Computed values

## monoclinic RuFeSr2O6 (C2/m)
r2SCAN+U shifted to the HSE06 gap results
computed blueshift of the absorption onset from the bandgap: 0.12 eV
photon energy hν at the 10 per micron onset of direct absorption: 2.92 eV
α at 589 nm (direct transitions only): 0.00 per μm
ideal solar cell efficiency for a 0.5 μm thick absorber with direct absorption only: 11.2 %

## orthorhombic Bi2ScRb3 (Ibam)
r2SCAN+rVV10 results
cell volume per atom: 44.7 Å^3/atom